Simulation summary

According to r2SCAN+U, monoclinic V<sub>4</sub>Nb<sub>4</sub>CaBa<sub>7</sub>O<sub>24</sub> [Cm, monoclinic] has a calculated E<sub>g</sub> of 1.16 eV.
According to r²SCAN, the (010) face of monoclinic Al<sub>3</sub>InN<sub>4</sub> [Cm, monoclinic] has an ionization energy of 5.59 eV.
According to OFR2, tetragonal Ga<sub>3</sub>Ru<sub>4</sub>Mn [I4/mmm, tetragonal] has a crystal density of 10.53 g/cm³ and a N(E<sub>F</sub>) of 0.79 per eV per atom.
At the r2SCAN+rVV10 level, triclinic Cd<sub>3</sub>Nb(H<sub>2</sub>PO<sub>3</sub>)<sub>8</sub>·4H<sub>2</sub>O [P1, triclinic] shows a calculated E<sub>g</sub> of 1.21 eV.
At the r2SCAN+rVV10 level, rhombohedral Pd<sub>2</sub>Cs<sub>2</sub>Sb [R-3m, rhombohedral] shows a calculated E<sub>g</sub> of 0.00 eV.
According to the study of doping limits (r2SCAN+rVV10, against HSE06's band edges), monoclinic SnZn<sub>3</sub>Cs<sub>2</sub>P<sub>4</sub> [Cm, monoclinic] has an E<sub>CBM</sub> − E<sub>pin</sub> for n-type doping of -0.03 eV and a p-type Fermi-level pinning energy above the valence-band maximum of 0.03 eV.
According to HSE, K2CdGeTe4 [I-42m] has a calculated E<sub>g</sub> of 1.25 eV.
According to r2SCAN+rVV10, tetragonal ZrAsSe [P4/nmm, tetragonal] has a shear modulus μ of 46 GPa and a modulus of elasticity of 120 GPa.
According to an estimate of Ce³⁺'s light (r2SCAN+U ΔSCF and a learned potential's force constants, scaled to measurement), tetragonal CuLaOS [P4/nmm, tetragonal] has an estimated Ce³⁺ 5d–4f photoluminescence (PL) energy of 2.48 eV.
According to the study of a defect (r2SCAN+rVV10, against HSE06's band edges, with one trapped carrier's self-interaction removed), a Ge<sub>Se</sub> center in orthorhombic Te<sub>2</sub>SeO<sub>7</sub> [Pmn2<sub>1</sub>, orthorhombic] has a defect formation energy (DFE) with E<sub>F</sub> at the center of the band gap, under defect-favoring growth conditions of 0.57 eV.
According to r²SCAN, monoclinic Ti<sub>5</sub>Te<sub>8</sub> [C2/m, monoclinic] (ISPIN = 1) has a crystal density of 6.17 g/cm³, a cohesive energy of the solid of 4.04 eV per atom and a N(E<sub>F</sub>) of 0.705 per eV per atom.
According to r2SCAN, quasi-harmonic to first order, tetragonal MoZrN [P4/nmm, tetragonal] has a coefficient of linear thermal expansion parallel to c at 300 K from DFT with the r2SCAN functional of 4.1 ppm/K.
At the r²SCAN level, β'-Mo<sub>9</sub>O<sub>26</sub> shows a bulk modulus of 98 GPa.
According to r²SCAN, the (101) surface of AgCuCdSnSe4 [I-4] has a γ<sub>surf</sub> of 0.33 J m-2.
According to GGA-PBEsol, Ni8Si [I4/mmm] has a bulk modulus of 236 GPa.
At the HSE level, Hf4AuC2N [R-3m] shows a calculated E<sub>g</sub> of 0.00 eV.